{"compound": "CH₂C* → CH₂* + C* on W(110)", "method": "rev-vdW-DF2", "remark": "not checked against measurements", "reaction energy (each species adsorbed separately) [eV]": -0.32}
{"compound": "surface step MoOCl₄* + SiI₃* → MoOCl₃* + SiClI₃* on the silicon-terminated (112) face of tetragonal MoSi₂", "method": "optB88-vdW//rev-vdW-DF2", "remark": "this method puts whole depositions too far uphill; the surface itself rearranges; an adsorbate has partly split", "reaction energy (each species adsorbed separately) [eV]": -0.89}
{"compound": "the reaction NHN* → NH* + N* on Mo(321)", "method": "rev-vdW-DF2", "remark": "not checked against measurements", "reaction energy (each species adsorbed separately) [eV]": -2.18}
{"compound": "conversion of adsorbed CH₃N(C)CH₂CN(CH₃)CH₃ and adsorbed oxygen into adsorbed CH₃N(C)CH₂CN(CH₂)CH₃ and adsorbed OH on Ni(111)", "method": "optB88-vdW//rev-vdW-DF2", "remark": "not checked against measurements", "reaction energy (each species adsorbed separately) [eV]": 0.18}